Ag3 Al1 Sn2 Sr6 (#5) / optB88-vdW (remark: doubtful: it includes the strain energy of another functional's geometry) / E_form -0.44 eV/atom
Pt3 Ta5 (#65) / PET-MAD-S 1.6 (machine-learned potential) / bulk modulus 206 GPa
Co2 Cu2 In2 Ti1 Zr1 (#115), ε_biax = -0.8% in the (110) plane / r²SCAN / average volume per atom 14.9 Å^3/atom
In2 N3 Sc1 (#164) / PBE0 / computed direct gap Eg,dir 2.892 eV
Al1 O3 Sc1 (#11) / r²SCAN / lowest zone-centre optic mode frequency (negative when imaginary) 124.2 cm-1
O6 Sr2 V1 W1 (#225) / PBEsol+SOC (remark: not the ground state) / density of states within about 0.2 eV of the Fermi energy 0.384 states/eV per atom / highest spin magnetic moment among all atomic sites 0.756 μB / largest single-atom μ_orb (magnitude) 0.017 μB
Al1 As1 Se1 Zn1 (#160), (0001) plane strained biaxially by -1.5%, remaining dimensions unchanged / evGW0@PBEsol / computed direct gap Eg,dir 2.648 eV
GePb2Te3 (P-3m1) / vdW-DF3-opt1 / average volume per atom 31.2 Å^3/atom
Br1 I4 Li5 (#139) / GGA-PBEsol / C33 40.99 GPa / C44 15.39 GPa / Voigt-Reuss-Hill Poisson ratio ν_VRH 0.230 / longitudinal sound speed in the polycrystalline material 3.207 km/s / isotropic aggregate VS 1.898 km/s / θD^el 215.0 K
Sn3Si7 (I-4m2), -3% uniaxial strain along [110] / SevenNet-l3i5 (machine-learned potential) / E_strain 4.611 meV/atom / applied uniaxial stress (σ > 0 for tension) -1.951 GPa
Ga1 Nb1 O4 (#12), ε_biax = +1.5% in the (001) plane / r2SCAN+D3(BJ)-ATM / E_strain 6.084 meV/atom / average in-plane stress (tensile positive) 5.109 GPa
Pd1 Rh1 (#166) / LDA / average volume per atom 13.7 Å^3/atom
Pb3 Se2 Sn1 Te2 (#42) / optB86b-vdW / computed E_gap 0.00 eV
Au3 Ti2 (#12) / MACE-MPA-0 (machine-learned potential) / lowest zone-centre optic mode frequency (negative when imaginary) 73.70 cm-1
Cs1 H2 K1 Pd1 (#107) / LDA / Voigt–Reuss–Hill shear modulus 6.22 GPa / Hill-averaged Young's modulus 16.82 GPa / C11 31.34 GPa / C12 17.37 GPa / C13 12.99 GPa
Pb2 Se1 Te1 (#25), +1.6% strain applied along the [010] axis / GGA-PBEsol / E_strain 2.856 meV/atom / applied uniaxial stress (σ > 0 for tension) 1.780 GPa